Calculated properties

cesium tetrachlorogallate [I41/amd, tetragonal] | GGA-PBE | theoretical minimum direct band gap 4.42 eV